crystal; symmetry; theory; remark; formation energy [eV/atom]
ReSiZr; P-62m, hexagonal; PBE; doubtful: it includes the strain energy of another functional's geometry; -0.78
ordered InP0.125As0.875; I-42m, tetragonal; PBE+D2; doubtful: it includes the strain energy of another functional's geometry; 0.02